DFT results

Calculations on wurtzite GaN with Ca on 25% of the cation sites and Ta on 12.5% of the cation sites (stress-free, one quasi-random Ga30Ca12Ta6N48 cell) with r2SCAN+rVV10 (remark: not checked against measurements) yield a c-axis longitudinal speed of sound under open-circuit conditions of 5.21 km/s.